Simulation summary

r²SCAN gives Sc3Zr2N4 in R-3m a shear modulus of 91 GPa and a Young's modulus of 232 GPa.
r²SCAN gives a (0001)-oriented RbScO2 surface in R-3m a surface energy of 0.62 J/m².
Measurements on Sb2Se3 (Pnma) find a smallest direct gap of 1.17 eV (orthorhombic, 298 K) and a band gap of 1.2 eV (300 K). HSE predicts that orthorhombic Sb2Se3 in Pnma has a computed least direct gap of 1.45 eV and a computed band gap with spin-orbit coupling of 1.32 eV.
r²SCAN gives a (301)-oriented Hf3Sn2 surface in P4/mbm a surface energy of 1.45 J/m².
r2SCAN with the RPA's correction predicts that a neutral V vacancy in VFeSb in F-43m has an energy of a vacancy of V with the RPA's correction of 2.11 eV.
HSE predicts that Ca3Ga2Sn3O12 in I41/acd has a computed least direct gap of 3.94 eV.
r²SCAN gives a neutral Cd-site vacancy in Lu2CdS4 in Fd-3m a change of the net moment by a vacancy of 0.00 μB.
r²SCAN gives a neutral Pd-site vacancy in K2Pd2Sb in R-3m (Pd-rich limit) a defect formation energy of 0.34 eV.